Crystal	Space group	Theory	Result
PtAg5Au4	P4/mmm	DFT (r2SCAN)	ω_p 7.46 eV; root-mean-square Fermi velocity 11.3 ×10⁵ m/s; ρλ 10.5 ×10⁻¹⁶ Ω m²; min. plasma freq. 6.25 eV; highest plasma frequency ω_p in any direction 7.99 eV; ρλ product along the best axis 8.91 ×10⁻¹⁶ Ω m²
Y-Mn-Co compound Y2MnCo	R3m	r²SCAN+rVV10	ω_p 1.22 eV; root-mean-square Fermi velocity 1.76 ×10⁵ m/s; ρλ 63.0 ×10⁻¹⁶ Ω m²; min. plasma freq. 1.17 eV; highest plasma frequency ω_p in any direction 1.24 eV; ρλ product along the best axis 59.1 ×10⁻¹⁶ Ω m²
Ca2CuZn3Ge4 (calcium copper zinc germanide)	P-4m2	DFT (r2SCAN)	ω_p 4.72 eV; root-mean-square Fermi velocity 8.22 ×10⁵ m/s; ρλ 19.7 ×10⁻¹⁶ Ω m²; min. plasma freq. 2.53 eV; highest plasma frequency ω_p in any direction 5.50 eV; ρλ product along the best axis 14.9 ×10⁻¹⁶ Ω m²
Ti5Ni4P4 (titanium nickel phosphide)	I4/m	DFT (r2SCAN)	ω_p 2.81 eV; root-mean-square Fermi velocity 2.25 ×10⁵ m/s; ρλ 15.0 ×10⁻¹⁶ Ω m²; min. plasma freq. 2.56 eV; highest plasma frequency ω_p in any direction 3.24 eV; ρλ product along the best axis 11.5 ×10⁻¹⁶ Ω m²
La2PdPt3Sb4 (lanthanum palladium platinum antimonide)	P-4m2	DFT (r2SCAN)	ω_p 3.70 eV; root-mean-square Fermi velocity 6.51 ×10⁵ m/s; ρλ 24.8 ×10⁻¹⁶ Ω m²; min. plasma freq. 2.65 eV; highest plasma frequency ω_p in any direction 4.12 eV; ρλ product along the best axis 19.8 ×10⁻¹⁶ Ω m²
Ba4Ir2O9 (barium iridium oxide)	P-3m1	DFT (r2SCAN)	ω_p 1.64 eV; root-mean-square Fermi velocity 3.12 ×10⁵ m/s; ρλ 57.5 ×10⁻¹⁶ Ω m²; min. plasma freq. 0.50 eV; highest plasma frequency ω_p in any direction 1.98 eV; ρλ product along the best axis 39.7 ×10⁻¹⁶ Ω m²
Cs2RhBr6 (cesium rhodium bromide)	Fm-3m	r²SCAN+rVV10	ω_p 0.42 eV; root-mean-square Fermi velocity 0.80 ×10⁵ m/s; ρλ 230 ×10⁻¹⁶ Ω m²; spin polarization of the current -99 %
Sc-Hf-Pt-Ga compound ScHfPt4Ga2	P-6m2	DFT (r2SCAN)	ω_p 4.64 eV; root-mean-square Fermi velocity 5.64 ×10⁵ m/s; ρλ 14.1 ×10⁻¹⁶ Ω m²; min. plasma freq. 2.85 eV; highest plasma frequency ω_p in any direction 5.31 eV; ρλ product along the best axis 10.8 ×10⁻¹⁶ Ω m²